DFT results

Crystal, Case, Method, Remark, ¹⁷O NMR quadrupolar coupling parameter C_Q [MHz]
a-InGaZnO4 (cooling rate 270 K/ps), "O atom (bonded to 1 In and 3 Zn at 1.94 to 2.22 Å), defect-free, melt-quenched sample 5", LAK on r²SCAN geometries, "such values missed their lab check; a learned potential made the glass; the sign means little, as η is near 1", 1.44